DFT results

With HSE06, we obtain for Nb2HfTi3GeSi2 (Amm2, orthorhombic) a density of states within about 0.2 eV of the Fermi level of 0.240 states/eV per atom.
With GGA-PBEsol, we obtain for Y3PdNiCuSi3 (P-6) a bulk modulus of 117 GPa.
With HSE06, we obtain for CdGdAsO (P4/nmm, tetragonal) ((001)-plane biaxial strain: -2.4%, cell clamped out of plane) a largest spin moment on one atom of 6.848 μB.
Calculations on Zn2AgMgSe4 (Ama2, orthorhombic) with r²SCAN+SOC yield an energy of formation of -0.73 eV/atom.
Calculations on silicon tetrachloride (I-43m, cubic) (pressurized to 0.5 GPa) with PBEsol+D3(BJ) yield a hole mass (harmonic mean over directions) of 1.669 m_e.
With r²SCAN, we obtain for InLi2CuF6 (R3, rhombohedral) a volume of 11.1 Å³/atom.
Calculations on Sc3LuLi4Te8 (C2/m, monoclinic) with PET-OMat-S (machine-learned potential) yield a volume of 26.3 Å³/atom.
With mBJ, we obtain for Cd3PbS4 (Pm, monoclinic) an onset of strong absorption (10 per μm) of 3.216 eV, a reflectance at 589 nm of 16.25 %, a refractive index at 589 nm of 2.351, an extinction coefficient at 589 nm of 0.000, a refractive index at 193 nm of 1.844 and an extinction coefficient at 193 nm of 1.638.
Calculations on InK2CsBr4 (I4/mmm, tetragonal) (pressurized to 2 GPa) with GGA-PBEsol yield a volume of 34.6 Å³/atom.
Calculations on MgCdHg2S4 (P4mm) with BEEF-vdW yield an energy of formation of -0.44 eV/atom.
Calculations on Po3Sb2 (R-3m, rhombohedral) with r²SCAN+D3(BJ) yield a density of 8.393 g/cm³, a mean distance to the nearest neighbour of 3.123 Å, a lattice constant a of 4.398 Å, a lattice constant c of 30.85 Å and a mean distance from the Sb site to its 6 nearest neighbours of 3.166 Å.
Calculations on TiPdAu (I4mm) with SOGGA (remark: without LO-TO splitting) yield a top optical phonon of 224 cm-1.
Calculations on V4ZnC2As (P-6m2) with r²SCAN yield a density of states within about 0.2 eV of the Fermi level of 0.517 states/eV per atom, a shear modulus (Hill average) of 120.8 GPa, a Young's modulus (Hill average) of 296.8 GPa, an elastic constant C11 of 340.8 GPa, an elastic constant C12 of 86.09 GPa and an elastic constant C13 of 123.1 GPa.
With PET-OMat-S (machine-learned potential), we obtain for Fe5Ge2Si (Fmmm, orthorhombic) (remark: not the ground state) a shear modulus (Hill average) of 86.22 GPa, a Young's modulus (Hill average) of 228.7 GPa, a highest zone-centre vibration of the computed cell of 355.8 cm⁻¹, a Poisson's ratio (Hill average) of 0.326, a longitudinal speed of sound in a polycrystal of 6.335 km/s and a transverse speed of sound in a polycrystal of 3.219 km/s.
Calculations on Mo3AsP2 (R32) (R32 order with 67% unlike pairs) with WC yield a density of states within about 0.4 eV of the Fermi level of 0.434 states/eV per atom.
Calculations on L12 LaPd3 (Pm-3m) with r²SCAN yield an energy of formation of -0.83 eV/atom.